DFT results

According to LAK, Mg₃HfTi₂Ir₃Al₃ (space group Imm2, No. 44) (remark: doubtful: it includes the strain energy of another functional's geometry) has an E_mix (ref. MgTiIrAl and MgHfIrAl, both F4̄3m) of 2.270 meV per atom.